First-principles data

HSE06 on r2SCAN geometries predicts that a Ga atom (bonded to 4 O; 3.86 Å from the defect) at an O vacancy (charge 0; the missing O was bonded to 2 In and 1 Zn; nearest metals Zn at 1.6 Å, In at 1.9 Å, In at 1.9 Å, Ga at 3.3 Å and Zn at 3.6 Å) in a-InGaZnO4 obtained at a quenching rate of 3 K ps⁻¹ (remark: such values missed their lab check; a learned potential made the glass) has a quadrupole coupling C_Q of ⁷¹Ga of 12.5 MHz.
LAK on r2SCAN geometries gives a Ga atom (bonded to 4 O at 1.82 to 1.88 Å) in amorphous In-Ga-Zn oxide (In:Ga:Zn = 4:2:3) (defect-free, quenched sample 4) (remark: such values missed their lab check; a learned potential made the glass) a quadrupole coupling C_Q of ⁷¹Ga of -14.2 MHz.
r²SCAN gives a Ga atom (bonded to 5 O; 3.79 Å from the defect) at interstitial H (charge -1; as H on metal; nearest metals Ga at 1.5 Å, Ga at 2.3 Å, Ga at 3.0 Å, Ga at 3.4 Å and Ga at 3.5 Å) in amorphous Ga2O3 (remark: such values missed their lab check; a learned potential made the glass; usually not the lowest form at this charge; includes a lasting rearrangement of the glass; the sign means little, as η is near 1) a quadrupole coupling C_Q of ⁷¹Ga of 15.5 MHz and a field-gradient asymmetry η of 0.96.
r²SCAN gives a Ga atom (bonded to 4 O; 3.99 Å from the defect) at an O vacancy holding one H (charge +1; as H on metal; the missing O was bonded to 2 In and 1 Ga; nearest metals In at 2.1 Å, In at 2.1 Å, Ga at 2.8 Å, Zn at 3.7 Å and Ga at 3.9 Å) in amorphous phase of In-Ga-Zn-O with 2:1:1 cation stoichiometry (remark: such values missed their lab check; a learned potential made the glass; includes a lasting rearrangement of the glass) a quadrupole coupling C_Q of ⁷¹Ga of 23.8 MHz and a field-gradient asymmetry η of 0.65.
HSE06 on r2SCAN geometries predicts that a Ga atom (bonded to 4 O; 3.83 Å from the defect) at an O vacancy holding one H (charge -1; as H on metal; the missing O was bonded to 2 Ga and 1 Zn; nearest metals Ga at 1.2 Å, Ga at 1.8 Å, Zn at 2.5 Å, Ga at 3.3 Å and Ga at 3.3 Å) in amorphous Ga-Zn oxide (Ga:Zn = 5:1) (remark: such values missed their lab check; a learned potential made the glass; metals trap two of the electrons, and in HSE06 such forms are almost never as stable as charge +1) has a quadrupole coupling C_Q of ⁷¹Ga of 17.2 MHz.
LAK on r2SCAN geometries gives a Ga atom (bonded to 5 O; 3.97 Å from the defect) at interstitial H (charge -1; as H on metal; nearest metals In at 1.7 Å, Zn at 1.9 Å, Ga at 2.3 Å, Ga at 2.9 Å and In at 3.3 Å) in amorphous phase of In-Ga-Zn-O with 1:3:2 cation stoichiometry (remark: such values missed their lab check; a learned potential made the glass; usually not the lowest form at this charge) a quadrupole coupling C_Q of ⁷¹Ga of -7.9 MHz.
HSE06 on r2SCAN geometries predicts that a Ga atom (bonded to 5 O; to 4 O without the defect; 2.66 Å from the defect) at interstitial H (charge +1; as a hydroxyl; nearest metals In at 2.7 Å, Ga at 2.7 Å, In at 2.7 Å, Ga at 2.8 Å and In at 2.9 Å) in amorphous oxide of In and Ga in the atomic ratio 1:1 (remark: such values missed their lab check; a learned potential made the glass; includes a lasting rearrangement of the glass) has a quadrupole coupling C_Q of ⁷¹Ga of -11.9 MHz.
HSE06 on r2SCAN geometries gives a Ga atom (bonded to 5 O; 2.58 Å from the defect) at interstitial H (charge +1; as a hydroxyl; nearest metals Ga at 2.6 Å, Zn at 2.6 Å, Ga at 2.6 Å, Ga at 2.9 Å and Ga at 3.3 Å) in amorphous phase of In-Ga-Zn-O with 2:3:1 cation stoichiometry (remark: such values missed their lab check; a learned potential made the glass; the sign means little, as η is near 1) a quadrupole coupling C_Q of ⁷¹Ga of -19.4 MHz.